Computed values

| formula | space group | case | theory | B_0 [GPa] | expt. |
|---|---|---|---|---|---|
| Mo₄S₃Se₂Te₃ | Pm | - | PET-OMAD-S+D3(BJ) (machine-learned potential) | 70 | - |
| Ga2PAs | Pmn21 | on the lattice of In2PAs | GFN1-xTB (tight binding) | 28 | - |
| Be₃HgS₃Se | P3m1 | - | PBE | 72 | - |
| cubic GeS | Fm3̄m | - | PBEsol | 72 | GeS (alpha-SnS type, Pnma): bulk modulus = 40.7 GPa |